{"formula": "H2S adsorbed on graphite(0001)", "case": "coverage 0.77 per nm², intact", "xc": "r2SCAN+rVV10", "shortest non-bonded adsorbate S to surface C distance [Å]": 3.33, "largest adsorption-induced change in S-H bond length [Å]": 0.002}